Relaxed structures from a DFT study of interstitial O near the interface of HfO2 on Si(001)

They can include metastable forms and reference structures, such as a clean host or a free molecule. Learned potentials proposed many of the starting structures, and made any amorphous part.

A periodic cell (H4Hf39O91Si104), relaxed in r2SCAN:
238
Lattice="10.8885 0 0 0 10.8885 0 -0.3885 -0.5417 31.6355" pbc="T T T"
O 1.312 9.35 0.163
O 1.136 4.118 0.295
Si 7.615 8.363 0.368
Si 0.15 10.491 0.397
Si 5.323 10.673 0.429
Si 2.364 3.059 0.551
Si 7.431 3.201 0.709
Si 5.819 5.019 0.702
Si 10.843 5.192 0.655
Si 2.373 8.221 0.693
Si 1.211 1.311 1.7
Si 9.302 9.483 1.669
Si 6.514 1.344 1.801
Si 9.273 4.037 1.931
Si 3.955 4.124 1.893
Si 6.694 6.798 1.92
Si 3.898 9.498 1.9
Si 1.121 6.747 1.968
Si 7.992 -0.008 3.086
Si 10.702 2.614 3.148
Si 2.529 0.019 3.192
Si 5.2 2.671 3.25
Si 5.27 8.129 3.237
Si 10.607 8.162 3.189
Si 2.577 5.448 3.264
Si 8.04 5.476 3.315
Si 9.331 1.308 4.534
Si 1.179 4.024 4.526
Si 1.135 9.524 4.523
Si 6.654 9.531 4.522
Si 3.867 1.332 4.617
Si 6.607 4.062 4.569
Si 3.896 6.808 4.625
Si 9.376 6.816 4.658
Si 5.281 -0.027 5.913
Si 10.679 -0.03 5.92
Si 2.515 2.705 5.949
Si 7.987 2.692 5.905
Si 10.752 5.41 5.929
Si 2.503 8.174 5.921
Si 7.976 8.182 5.942
Si 5.254 5.418 5.951
Si 1.15 1.338 7.283
Si 6.628 1.338 7.292
Si 3.888 4.061 7.315
Si 9.356 4.058 7.261
Si 1.194 6.78 7.312
Si 6.622 6.803 7.284
Si 3.899 9.512 7.267
Si 9.338 9.513 7.318
Si 2.539 -0.014 8.616
Si 10.701 2.71 8.643
Si 8.004 5.437 8.609
Si 5.244 8.145 8.638
Si 7.979 -0.017 8.678
Si 5.265 2.696 8.66
Si 2.548 5.428 8.691
Si 10.7 8.139 8.663
Si 3.874 1.331 10.008
Si 9.354 1.361 10.015
Si 1.169 4.052 10.034
Si 6.65 4.093 9.975
Si 3.927 6.788 10.039
Si 9.344 6.763 10.022
Si 1.204 9.51 9.989
Si 6.59 9.498 10.019
Si -0.137 0.002 11.34
Si 8.01 2.762 11.346
Si 5.217 -0.027 11.377
Si 2.533 2.687 11.395
Si 5.299 5.409 11.38
Si 10.713 5.419 11.405
Si 7.936 8.098 11.36
Si 2.554 8.16 11.369
Si 6.573 1.437 12.624
Si 9.348 9.501 12.587
Si 3.928 4.045 12.727
Si 1.234 6.775 12.73
Si 1.186 1.335 12.797
Si 9.36 4.07 12.797
Si 6.619 6.738 12.811
Si 3.875 9.496 12.789
Si 7.984 0.059 13.805
Si 10.681 8.151 13.963
Si 5.264 2.707 14.132
Si 2.64 5.421 14.107
Si 5.213 8.096 14.142
Si 2.537 -0.019 14.192
Si -0.131 2.74 14.175
Si 7.996 5.382 14.211
Si 6.681 9.605 15.145
Si 9.236 1.332 15.304
Si 9.47 6.769 15.429
Si 1.117 9.427 15.425
Si 1.307 4.098 15.536
Si 3.954 1.317 15.566
Si 6.593 4.03 15.604
Si 3.922 6.737 15.644
Si 8.109 8.354 16.427
Si 10.33 -0.274 16.553
Si 5.55 -0.001 16.736
Si 0.343 5.874 16.746
Si 1.982 7.633 16.663
Si 7.678 2.302 16.791
Si 2.914 2.972 16.912
Si 5.151 5.216 17.101
O 9.176 9.502 17.187
O 6.629 1.118 17.333
O 6.963 7.66 17.308
O 4.035 4.036 17.573
O 4.988 9.91 17.947
O 10.599 0.433 18.017
H 8.375 2.849 17.982
H 2.156 8.081 18.064
O 2.393 2.34 18.335
O 0.024 5.421 18.265
O 5.749 5.758 18.53
Hf 5.986 7.986 19.034
Hf 9.228 10.237 19.291
O 7.731 8.971 19.378
Hf 1.004 1.396 19.478
O 1.682 10.299 19.534
O 3.912 7.872 19.554
Hf 3.679 9.97 19.668
O 10.572 2.831 19.786
O 8.593 6.127 19.824
O 8.097 0.913 19.868
O 4.297 1.04 20.014
O 5.972 2.995 20.025
Hf 10.144 4.85 20.002
Hf 3.936 3.169 20.183
O 10.135 8.741 20.26
Hf 6.849 4.947 20.443
O 2.484 4.55 20.511
O 5.498 9.702 20.585
O 8.524 3.77 20.673
O 6.546 7.122 20.742
O 10.477 0.365 20.775
Hf 6.265 0.893 20.761
O 4.826 5.067 21.032
O 2.043 1.925 21.118
Hf 3.316 6.6 21.107
Hf 8.419 7.846 21.142
Hf 9.221 2.006 21.377
O 1.504 7.624 21.525
Hf 0.843 9.571 21.464
O 0.393 5.204 21.59
O 2.955 9.986 21.617
O 7.654 9.872 21.843
O 7.316 1.929 22.182
O 3.971 2.913 22.199
O 4.447 7.62 22.3
Hf 1.755 3.806 22.379
O 9.187 6.334 22.368
O 6.934 4.918 22.482
O 5.274 0.435 22.607
Hf 3.269 0.783 22.639
O -0.177 2.758 22.6
Hf 5.73 9.063 22.711
O 10.197 8.726 22.811
O 3.02 5.496 22.934
Hf 0.188 6.752 22.974
O 1.05 -0.199 23.231
Hf 5.024 4.642 23.201
O 7.47 7.946 23.21
O 9.152 0.742 23.415
Hf 8.611 9.69 23.72
O 2.056 2.058 23.768
Hf 7.925 5.999 24.022
Hf 0.054 1.412 24.135
Hf 6.815 1.456 24.115
O 0.869 5.068 24.087
O 5.771 3.16 24.296
O 1.633 7.802 24.288
O 3.352 -0.274 24.428
O 2.778 3.135 24.435
O 5.927 6.041 24.446
O 6.708 10.33 24.372
O 5.014 8.565 24.719
O 9.964 6.654 24.83
Hf 2.571 6.107 24.988
O 4.027 4.777 25.207
O 8.551 4.401 25.259
Hf 1.691 9.615 25.257
O 0.261 2.851 25.517
O 5.23 1.261 25.606
O 8.895 9.629 25.706
O 0.744 0.409 25.796
O 8.015 1.519 25.777
Hf 10.54 4.802 25.793
O 7.709 7.088 25.838
Hf 4.806 10.237 25.89
Hf 4.322 3.02 26.039
Hf 5.709 7.221 26.075
O 3.619 7.038 26.504
O 1.453 5.664 26.594
Hf 9.473 7.778 26.578
O 0.397 8.731 26.705
O 3.054 9.61 26.779
Hf 7.838 3.247 26.944
O 5.903 3.921 26.969
O 6.227 9.137 27.041
O 2.659 2.687 27.326
Hf 8.064 -0.178 27.37
Hf 0.543 1.84 27.371
O 9.855 3.398 27.388
O 9.945 6.002 27.528
O 9.877 0.516 27.854
O 4.578 0.306 27.976
O 7.219 1.631 28.115
O 6.134 6.654 28.068
Hf 2.465 6.713 28.185
O 8.986 8.909 28.213
O 1.482 0.252 28.557
O 3.768 5.247 28.62
Hf -0.016 9.736 28.701
O 7.853 4.303 28.753
Hf 3.157 9.976 28.827
Hf 5.877 4.805 28.92
Hf 10.244 4.651 29.038
O 1.654 8.499 29.01
O 0.65 2.987 29.07
O 4.843 2.921 29.202
Hf 2.649 3.58 29.158
O 1.315 5.373 29.233
O 4.284 8.319 29.154
Hf 6.288 8.395 29.156
O 6.967 10.32 29.207
Hf 5.712 1.121 29.331
O 7.47 7.353 30.474
O 10.236 10.283 30.512
O 4.395 -0.126 30.619
O 2.717 2.369 30.762
O 5.387 5.064 30.83
H 7.342 2.312 30.89
O 9.79 5.135 30.902
H 2.652 7.011 31.176
O 6.019 8.956 31.586

A periodic cell (H4Hf39O91Si104, charge -1, net moment 1 μB), relaxed in r2SCAN:
238
Lattice="10.8885 0 0 0 10.8885 0 -0.3885 -0.5417 31.6355" pbc="T T T"
O 1.385 9.399 0.145
O 6.565 9.663 0.059
O 1.215 4.182 0.34
Si 7.687 8.439 0.381
Si 0.183 10.492 0.385
Si 2.418 3.086 0.545
Si 5.5 10.845 0.539
Si 5.882 4.967 0.726
Si 0.003 5.23 0.671
Si 2.457 8.276 0.667
Si 7.524 3.196 0.78
Si 1.254 1.327 1.68
Si 9.386 9.485 1.72
Si 4.025 4.094 1.926
Si 6.738 6.817 1.879
Si 3.991 9.562 1.869
Si 6.658 1.393 1.977
Si 9.351 4.061 1.971
Si 1.206 6.789 1.957
Si 2.583 0.031 3.177
Si 8.105 -0.015 3.175
Si 10.768 2.617 3.166
Si 5.321 8.147 3.215
Si 10.688 8.163 3.216
Si 5.263 2.689 3.334
Si 2.637 5.454 3.258
Si 8.077 5.501 3.311
Si 1.242 4.029 4.529
Si 1.205 9.536 4.536
Si 6.711 9.515 4.538
Si 3.909 1.321 4.638
Si 9.425 1.315 4.587
Si 6.669 4.093 4.607
Si 3.959 6.817 4.615
Si 9.427 6.816 4.662
Si 5.326 -0.045 5.926
Si 8.043 2.693 5.927
Si 10.795 5.397 5.932
Si 2.561 8.166 5.927
Si 10.756 -0.035 5.96
Si 2.563 2.702 5.962
Si 5.303 5.436 5.974
Si 8.027 8.169 5.96
Si 1.215 1.335 7.31
Si 6.674 1.325 7.295
Si 9.411 4.049 7.28
Si 3.937 4.055 7.319
Si 1.24 6.768 7.309
Si 6.675 6.798 7.306
Si 3.951 9.493 7.282
Si 9.389 9.501 7.329
Si 2.592 -0.033 8.635
Si 8.046 5.417 8.628
Si 8.017 -0.036 8.689
Si 5.304 2.677 8.666
Si 10.746 2.692 8.665
Si 2.584 5.406 8.698
Si 5.29 8.128 8.661
Si 10.741 8.114 8.673
Si 3.924 1.307 10.021
Si 9.394 1.334 10.02
Si 1.21 4.029 10.049
Si 6.688 4.065 9.978
Si 9.384 6.741 10.035
Si 3.965 6.758 10.039
Si 1.242 9.488 9.988
Si 6.632 9.477 10.037
Si -0.107 -0.033 11.35
Si 5.253 -0.06 11.406
Si 2.567 2.647 11.414
Si 8.036 2.722 11.352
Si 5.33 5.373 11.386
Si 10.738 5.384 11.424
Si 2.584 8.129 11.364
Si 7.973 8.072 11.386
Si 6.618 1.392 12.642
Si 9.388 9.469 12.61
Si 3.97 3.997 12.727
Si 1.263 6.751 12.718
Si 1.215 1.285 12.807
Si 9.377 4.02 12.798
Si 6.647 6.7 12.814
Si 3.894 9.453 12.791
Si 8.028 0.019 13.864
Si -0.168 8.119 13.99
Si 2.659 5.386 14.08
Si 2.546 -0.089 14.218
Si 5.296 2.646 14.15
Si -0.13 2.673 14.179
Si 8.005 5.326 14.218
Si 5.228 8.051 14.152
Si 6.687 9.559 15.152
Si 9.282 1.272 15.381
Si 9.485 6.716 15.399
Si 1.311 4.057 15.46
Si 1.121 9.382 15.491
Si 3.982 1.237 15.551
Si 6.612 3.974 15.613
Si 3.922 6.683 15.624
Si 8.101 8.27 16.462
Si 0.354 5.813 16.73
Si 2.004 7.571 16.693
Si 10.307 10.515 16.682
Si 5.577 -0.073 16.798
Si 7.701 2.263 16.833
Si 2.87 2.89 16.851
Si 5.108 5.13 17.075
O 6.9 7.488 17.175
O 9.155 9.386 17.19
O 6.638 1.081 17.315
O 3.987 3.951 17.47
H 8.367 2.82 18.032
O 5.065 9.795 17.966
O 10.56 0.28 18.146
H 2.231 7.969 18.098
O 2.207 2.233 18.156
O -0.007 5.307 18.201
O 5.655 5.673 18.505
Hf 5.971 7.835 18.972
O 7.734 8.753 19.258
Hf 1.01 1.327 19.506
Hf 9.199 10.087 19.546
O 3.964 7.866 19.6
O 1.785 10.26 19.595
O 8.539 5.993 19.73
O 4.348 1.065 19.754
O 10.571 2.772 19.763
Hf 3.777 9.998 19.793
O 8.057 0.874 19.884
O 5.951 2.981 20.04
Hf 10.108 4.777 19.974
Hf 3.906 3.139 20.335
O 10.304 8.56 20.27
O 2.514 4.574 20.418
Hf 6.837 4.844 20.51
O 8.517 3.706 20.69
O 6.483 6.958 20.67
O 5.625 9.766 20.728
O 10.575 0.327 20.843
Hf 6.201 0.975 20.777
O 2.116 1.986 21.064
O 4.839 4.967 21.143
Hf 3.374 6.537 21.137
Hf 8.338 7.695 21.079
Hf 9.208 1.927 21.39
O 0.386 5.274 21.485
Hf 0.953 9.529 21.5
O 8.413 9.731 21.469
O 1.628 7.599 21.597
O 3.105 10.008 21.718
O 7.316 1.943 22.19
O 3.912 2.947 22.347
Hf 1.633 3.815 22.289
O 9.185 6.291 22.344
O 4.427 7.567 22.38
O 5.025 0.67 22.484
O 10.608 2.846 22.546
O 6.919 4.824 22.574
Hf 5.049 9.346 22.852
O 3.029 5.395 22.955
Hf 0.188 6.764 22.966
O 10.483 8.776 22.994
Hf 3.149 0.958 23.107
O 7.502 7.94 23.065
O 1.18 -0.11 23.289
Hf 5.036 4.432 23.34
O 9.205 0.76 23.375
Hf 8.622 9.621 23.504
O 6.781 10.411 23.599
O 1.891 2.399 23.73
Hf 7.807 6.074 23.976
O 0.821 5.064 24.055
Hf 7.123 1.426 24.185
Hf 0.097 1.548 24.151
O 3.454 10.018 24.19
O 1.658 7.674 24.364
O 5.88 2.964 24.536
O 5.7 5.969 24.522
O 9.882 6.721 24.788
O 5.303 8.679 24.835
Hf 2.594 5.958 24.953
O 3.669 4.234 25.145
O 3.861 1.274 25.188
O 8.499 4.493 25.194
Hf 1.539 9.555 25.163
O 0.197 2.943 25.57
O 8.655 9.655 25.574
O 8.416 1.738 25.745
O 0.751 0.465 25.793
Hf 10.448 4.878 25.76
O 7.602 7.021 25.849
O 6.292 0.581 25.946
Hf 4.681 10.322 25.903
Hf 5.646 7.236 26.164
Hf 4.283 2.844 26.337
O 3.601 6.887 26.478
Hf 9.317 7.859 26.504
O 1.375 5.643 26.551
O 0.243 8.807 26.617
O 2.908 9.545 26.72
Hf 7.772 3.374 26.857
O 5.872 4.16 26.902
Hf 7.862 -0.038 27.189
O 6.038 9.101 27.167
Hf 0.388 1.9 27.369
O 2.425 2.755 27.36
O 9.756 3.524 27.378
O 9.872 6.115 27.499
O 9.755 0.544 27.831
O 4.373 0.428 27.922
O 7.127 1.838 28.065
Hf 2.237 6.669 28.096
O 8.825 8.959 28.148
O 5.981 6.755 28.2
O 1.337 0.284 28.589
Hf -0.211 9.792 28.639
O 7.796 4.461 28.742
O 3.599 5.352 28.741
Hf 2.966 9.972 28.663
O 4.647 2.981 28.789
Hf 5.776 4.873 28.851
O 1.538 8.481 28.897
Hf 10.02 4.735 29.019
O 6.875 -0.384 29.107
O 0.457 3.038 29.122
Hf 5.598 1.219 29.248
Hf 2.445 3.654 29.156
O 1.129 5.424 29.216
Hf 6.263 8.553 29.185
O 4.312 8.707 29.449
O 7.5 7.455 30.488
O 10.164 10.23 30.528
O 2.727 2.435 30.733
O 5.376 4.827 30.812
O 4.686 0.284 30.866
H 7.379 2.273 30.966
O 9.753 5.148 30.967
H 2.709 7.041 31.154

A periodic cell (H4Hf39O91Si104), relaxed in r2SCAN:
238
Lattice="10.8885 0 0 0 10.8885 0 -0.3885 -0.5417 31.6355" pbc="T T T"
O 1.384 9.405 0.148
O 6.57 9.673 0.078
O 1.203 4.181 0.353
Si 7.687 8.448 0.381
Si 0.181 10.497 0.374
Si 2.412 3.093 0.543
Si 5.5 10.853 0.535
Si 5.882 4.974 0.72
Si -0.006 5.238 0.666
Si 2.458 8.281 0.66
Si 7.523 3.203 0.773
Si 1.247 1.333 1.678
Si 9.384 9.495 1.721
Si 4.021 4.104 1.924
Si 6.736 6.825 1.877
Si 3.988 9.571 1.862
Si 6.655 1.405 1.974
Si 9.342 4.07 1.969
Si 1.203 6.797 1.95
Si 2.578 0.039 3.171
Si 8.1 -0.004 3.172
Si 10.761 2.625 3.159
Si 5.317 8.158 3.208
Si 10.684 8.172 3.211
Si 5.259 2.701 3.332
Si 2.629 5.462 3.253
Si 8.071 5.512 3.31
Si 1.239 4.032 4.522
Si 1.207 9.537 4.528
Si 6.71 9.52 4.532
Si 3.91 1.325 4.63
Si 9.427 1.318 4.582
Si 6.671 4.097 4.604
Si 3.963 6.819 4.605
Si 9.429 6.821 4.657
Si 5.324 -0.04 5.921
Si 8.042 2.698 5.925
Si 10.793 5.401 5.928
Si 2.559 8.17 5.922
Si 10.755 -0.032 5.956
Si 2.559 2.706 5.955
Si 5.3 5.442 5.97
Si 8.025 8.176 5.954
Si 1.221 1.331 7.3
Si 6.679 1.323 7.288
Si 9.416 4.048 7.273
Si 3.94 4.052 7.308
Si 1.245 6.765 7.299
Si 6.681 6.796 7.297
Si 3.956 9.49 7.273
Si 9.393 9.499 7.32
Si 2.593 -0.034 8.632
Si 8.048 5.417 8.624
Si 8.018 -0.036 8.685
Si 5.305 2.677 8.66
Si 10.749 2.692 8.659
Si 2.586 5.406 8.693
Si 5.292 8.128 8.656
Si 10.744 8.114 8.667
Si 3.932 1.302 10.011
Si 9.403 1.329 10.01
Si 1.22 4.022 10.04
Si 6.693 4.059 9.969
Si 9.393 6.736 10.025
Si 3.973 6.751 10.029
Si 1.247 9.482 9.978
Si 6.641 9.47 10.028
Si -0.104 -0.038 11.346
Si 8.042 2.719 11.347
Si 5.258 -0.063 11.402
Si 2.573 2.642 11.412
Si 5.335 5.369 11.382
Si 10.743 5.38 11.42
Si 2.588 8.123 11.357
Si 7.979 8.069 11.383
Si 6.628 1.384 12.632
Si 9.399 9.459 12.605
Si 3.98 3.989 12.718
Si 1.272 6.741 12.709
Si 1.223 1.276 12.798
Si 9.385 4.014 12.788
Si 6.657 6.693 12.805
Si 3.901 9.445 12.778
Si 8.037 0.013 13.871
Si -0.16 8.112 13.993
Si 5.309 2.642 14.148
Si 2.666 5.379 14.079
Si 5.232 8.044 14.147
Si 2.553 -0.098 14.214
Si -0.125 2.666 14.173
Si 8.009 5.319 14.218
Si 6.681 9.555 15.141
Si 9.289 1.273 15.379
Si 1.308 4.053 15.444
Si 9.487 6.709 15.393
Si 3.991 1.234 15.53
Si 1.131 9.376 15.488
Si 6.619 3.969 15.612
Si 3.928 6.679 15.617
Si 8.096 8.267 16.475
Si 0.36 5.81 16.737
Si 2.015 7.569 16.695
Si 10.314 10.514 16.683
Si 5.58 -0.076 16.803
Si 7.71 2.262 16.842
Si 2.869 2.884 16.845
Si 5.111 5.128 17.077
O 6.887 7.486 17.166
O 9.156 9.385 17.166
O 6.645 1.077 17.303
O 3.985 3.947 17.446
H 8.371 2.817 18.042
O 5.061 9.79 17.954
O 10.564 0.272 18.142
O 2.2 2.209 18.128
H 2.254 7.962 18.099
O 0.006 5.294 18.2
O 5.653 5.669 18.503
Hf 5.974 7.831 18.992
O 7.751 8.739 19.241
Hf 1.019 1.319 19.511
O 3.968 7.857 19.596
Hf 9.205 10.082 19.552
O 1.787 10.249 19.588
O 4.358 1.056 19.744
O 8.547 5.978 19.719
O 10.579 2.764 19.756
Hf 3.777 9.992 19.794
O 8.067 0.871 19.873
O 5.965 2.971 20.035
Hf 10.116 4.766 19.983
O 10.311 8.548 20.262
Hf 3.924 3.127 20.355
O 2.53 4.559 20.414
Hf 6.851 4.831 20.521
O 8.531 3.697 20.7
O 6.499 6.947 20.672
O 5.636 9.745 20.707
O 10.584 0.318 20.842
Hf 6.212 0.96 20.77
O 2.129 1.976 21.061
O 4.853 4.955 21.149
Hf 3.379 6.524 21.139
Hf 8.36 7.683 21.076
Hf 9.216 1.915 21.395
O 0.404 5.264 21.483
Hf 0.961 9.517 21.5
O 8.414 9.724 21.46
O 1.637 7.589 21.594
O 3.109 9.993 21.714
O 7.321 1.927 22.185
Hf 1.643 3.803 22.294
O 9.196 6.272 22.333
O 3.921 2.935 22.359
O 4.44 7.555 22.372
O 5.027 0.651 22.466
O -0.27 2.834 22.543
O 6.932 4.808 22.578
Hf 5.06 9.332 22.849
O 3.037 5.386 22.953
Hf 0.198 6.752 22.964
O 10.482 8.76 22.977
Hf 3.158 0.943 23.111
O 7.519 7.929 23.059
O 1.186 -0.127 23.29
Hf 5.047 4.423 23.346
O 9.214 0.751 23.37
Hf 8.628 9.612 23.502
O 6.789 10.404 23.591
O 1.898 2.384 23.729
Hf 7.819 6.064 23.974
O 0.83 5.051 24.052
Hf 7.135 1.417 24.185
Hf 0.105 1.535 24.153
O 3.465 10.004 24.186
O 1.661 7.665 24.361
O 5.893 2.955 24.538
O 5.712 5.961 24.52
O 9.89 6.711 24.781
O 5.316 8.668 24.828
Hf 2.601 5.95 24.951
O 3.678 4.225 25.142
O 3.874 1.264 25.181
O 8.508 4.484 25.191
Hf 1.55 9.545 25.165
O 0.207 2.933 25.569
O 8.667 9.647 25.568
O 8.429 1.73 25.743
O 0.763 0.456 25.793
Hf 10.457 4.867 25.757
O 7.611 7.013 25.846
O 6.306 0.569 25.94
Hf 4.694 10.312 25.898
Hf 5.654 7.227 26.16
Hf 4.292 2.834 26.332
O 1.382 5.633 26.548
O 3.608 6.882 26.473
Hf 9.325 7.85 26.5
O 0.254 8.797 26.62
O 2.921 9.536 26.718
Hf 7.78 3.368 26.853
O 5.878 4.152 26.901
Hf 7.876 -0.043 27.186
O 6.042 9.093 27.161
Hf 0.398 1.894 27.368
O 2.436 2.748 27.357
O 9.764 3.517 27.376
O 9.881 6.107 27.495
O 9.766 0.537 27.827
O 4.382 0.427 27.913
O 7.136 1.832 28.059
Hf 2.241 6.664 28.09
O 8.834 8.953 28.142
O 5.989 6.748 28.196
O 1.347 0.278 28.591
Hf -0.2 9.783 28.631
O 7.803 4.454 28.74
O 3.606 5.35 28.735
Hf 2.977 9.969 28.658
O 4.655 2.978 28.797
Hf 5.784 4.868 28.846
O 1.55 8.477 28.899
Hf 10.028 4.729 29.013
O 6.885 -0.39 29.103
O 0.467 3.034 29.12
Hf 2.455 3.653 29.149
Hf 5.607 1.214 29.239
O 1.137 5.42 29.216
Hf 6.271 8.55 29.174
O 4.327 8.715 29.458
O 7.503 7.461 30.492
O 10.161 10.229 30.521
O 2.729 2.445 30.74
O 5.376 4.839 30.811
O 4.689 0.293 30.865
H 7.389 2.28 30.963
O 9.749 5.152 30.962
H 2.71 7.046 31.148

A periodic cell (H4Hf39O91Si104, charge -2), relaxed in r2SCAN:
238
Lattice="10.8885 0 0 0 10.8885 0 -0.3885 -0.5417 31.6355" pbc="T T T"
O 6.605 9.637 0.108
O 1.359 4.291 0.222
O 1.452 9.433 0.158
Si 7.709 8.399 0.408
Si 0.192 10.467 0.389
Si 2.429 3.053 0.62
Si 5.558 10.822 0.62
Si 5.866 4.984 0.741
Si 0.059 5.246 0.662
Si 2.491 8.282 0.696
Si 7.531 3.205 0.776
Si 1.226 1.321 1.716
Si 9.415 9.456 1.741
Si 9.4 4.046 1.948
Si 6.76 6.798 1.914
Si 4.023 9.552 1.912
Si 6.711 1.399 2.019
Si 4.046 4.079 1.967
Si 1.234 6.795 1.981
Si 2.602 0.034 3.196
Si 8.15 -0.024 3.2
Si 10.769 2.613 3.203
Si 10.716 8.156 3.248
Si 2.66 5.453 3.283
Si 8.126 5.484 3.314
Si 5.349 8.136 3.252
Si 5.301 2.683 3.368
Si 9.447 1.304 4.628
Si 1.26 4.031 4.552
Si 6.709 4.092 4.627
Si 3.985 6.81 4.647
Si 1.232 9.536 4.562
Si 6.739 9.516 4.56
Si 3.931 1.321 4.659
Si 9.452 6.807 4.684
Si 5.349 -0.047 5.943
Si 2.586 8.165 5.949
Si 10.787 -0.038 5.989
Si 2.587 2.704 5.978
Si 8.064 2.688 5.954
Si -0.07 5.396 5.956
Si 5.336 5.431 5.993
Si 8.053 8.167 5.975
Si 1.242 1.341 7.331
Si 6.691 1.324 7.319
Si 9.433 4.049 7.303
Si 3.962 4.055 7.338
Si 1.261 6.77 7.332
Si 6.698 6.802 7.326
Si 3.975 9.495 7.303
Si 9.411 9.499 7.35
Si 2.617 -0.026 8.648
Si 8.07 5.423 8.64
Si 8.038 -0.037 8.703
Si 5.324 2.677 8.685
Si 10.77 2.694 8.68
Si 2.609 5.409 8.71
Si 5.314 8.131 8.676
Si 10.762 8.116 8.69
Si 3.944 1.308 10.044
Si 9.416 1.337 10.033
Si 6.711 4.073 9.989
Si 1.262 9.499 9.998
Si 1.23 4.035 10.067
Si 9.4 6.747 10.055
Si 3.987 6.764 10.055
Si 6.652 9.481 10.058
Si 8.061 2.731 11.35
Si 5.272 -0.058 11.419
Si -0.088 -0.031 11.359
Si 2.586 2.654 11.42
Si -0.132 5.393 11.431
Si 5.356 5.382 11.391
Si 2.604 8.142 11.363
Si 7.991 8.077 11.399
Si 6.642 1.406 12.64
Si 9.4 9.481 12.628
Si 3.988 4.014 12.729
Si 1.273 6.78 12.719
Si 1.233 1.291 12.814
Si 9.389 4.031 12.806
Si 6.658 6.713 12.834
Si 3.91 9.449 12.81
Si 8.034 0.033 13.853
Si 2.68 5.423 14.049
Si -0.157 8.127 13.999
Si 5.317 2.659 14.128
Si 2.562 -0.088 14.216
Si -0.105 2.691 14.168
Si 8.021 5.34 14.222
Si 5.24 8.054 14.174
Si 6.71 9.568 15.168
Si 9.298 1.289 15.358
Si 1.35 4.094 15.422
Si 9.502 6.723 15.424
Si 4.019 1.24 15.528
Si 1.136 9.388 15.505
Si 6.609 3.991 15.612
Si 3.92 6.675 15.651
Si 8.114 8.277 16.436
Si 0.367 5.793 16.719
Si 1.999 7.565 16.713
Si 10.308 10.533 16.657
Si 5.597 -0.041 16.787
Si 7.721 2.291 16.804
Si 2.877 2.875 16.753
Si 5.091 5.101 17.103
O 6.915 7.502 17.183
O 9.156 9.411 17.177
O 6.659 1.118 17.307
O 4.005 3.866 17.529
O 2.042 2.15 17.91
H 8.39 2.86 17.995
O 5.09 9.879 18.006
O 10.523 0.33 18.116
H 2.225 7.976 18.114
O -0.012 5.238 18.172
O 5.667 5.673 18.52
Hf 6.001 7.886 18.955
O 7.728 8.821 19.251
Hf 0.974 1.414 19.423
Hf 9.166 10.167 19.489
O 4.013 7.997 19.582
O 1.769 10.388 19.62
O 10.389 2.742 19.675
O 8.603 6.039 19.661
O 4.244 1.218 19.777
Hf 3.76 10.12 19.822
O 7.992 0.942 19.874
O 2.807 5.079 19.889
O 5.918 3.119 19.998
Hf 10.124 4.768 19.956
O 10.332 8.644 20.094
Hf 3.866 3.454 20.155
Hf 6.869 4.941 20.46
Hf 6.123 1.12 20.738
O 1.987 2.594 20.696
O 8.504 3.778 20.724
O 6.578 7.026 20.653
O 10.579 0.391 20.844
O 5.564 9.961 20.806
Hf 8.502 7.721 21.036
Hf 3.37 6.686 21.053
O 4.88 5.1 21.186
Hf 9.182 1.966 21.341
O 0.563 5.15 21.404
O 8.432 9.772 21.414
O 1.573 7.586 21.53
Hf 0.919 9.542 21.468
O 3.024 9.868 21.722
O 7.295 2.002 22.144
O 9.255 6.104 22.236
O 3.759 3.174 22.293
Hf 1.639 3.722 22.397
O 4.498 7.667 22.384
O 4.989 0.833 22.549
O -0.259 2.781 22.592
O 6.931 4.868 22.561
O 10.273 8.5 22.662
O 2.971 5.51 22.91
Hf 0.223 6.666 22.865
Hf 4.83 9.51 22.866
O 7.656 7.871 23.045
Hf 5.036 4.61 23.224
O 9.125 0.785 23.362
Hf 8.646 9.605 23.417
O 6.771 10.332 23.476
O 0.773 10.421 23.467
O 1.904 2.082 23.628
Hf 3.837 1.722 23.854
Hf 7.856 6.071 23.924
Hf 0.072 1.402 24.141
Hf 7.117 1.351 24.07
O 0.825 4.986 24.071
O 5.667 2.839 24.195
O 1.629 7.704 24.346
O 3.446 -0.353 24.367
O 5.658 5.991 24.536
O 9.884 6.647 24.742
Hf 2.563 5.977 24.9
O 5.044 8.747 24.897
O 3.534 4.139 25.09
O 8.443 4.468 25.207
Hf 1.559 9.587 25.203
O 8.708 9.641 25.515
O 0.189 2.867 25.565
O 8.343 1.76 25.692
Hf 10.407 4.808 25.74
O 6.344 0.414 25.799
O 7.569 7.065 25.793
O 0.8 0.481 25.887
O 4 1.539 25.92
Hf 5.615 7.282 26.129
Hf 4.651 10.377 26.123
Hf 9.323 7.831 26.427
O 1.31 5.654 26.521
O 3.588 6.797 26.483
O 0.242 8.792 26.621
Hf 4.006 3.251 26.822
Hf 7.729 3.313 26.843
O 2.905 9.464 26.846
O 5.847 4.195 26.909
Hf 7.83 -0.121 27.147
O 6.077 9.102 27.196
Hf 0.296 1.856 27.405
O 9.7 3.5 27.369
O 9.791 6.076 27.469
O 2.188 2.816 27.676
O 9.706 0.479 27.822
O 7.12 1.744 28.005
Hf 2.184 6.598 28.052
O 8.805 8.885 28.099
O 4.398 0.259 28.154
O 5.911 6.736 28.197
O 1.283 0.224 28.642
O 3.469 5.095 28.585
Hf -0.249 9.72 28.632
O 7.743 4.412 28.82
Hf 2.907 9.886 28.783
O 4.799 2.939 28.877
Hf 5.768 4.876 28.922
O 1.485 8.382 28.926
Hf 9.847 4.748 29.035
O 6.933 -0.443 29.159
Hf 6.252 8.521 29.223
Hf 5.663 1.158 29.335
O 0.177 3.019 29.278
O 1.003 5.457 29.254
Hf 2.074 3.681 29.465
O 4.306 8.637 29.537
O 7.48 7.401 30.506
O 10.137 10.144 30.535
O 2.687 2.292 30.792
O 5.266 4.928 30.851
O 4.752 0.28 30.97
H 7.374 2.25 30.963
O 9.741 5.183 31.003
H 2.73 7.03 31.185
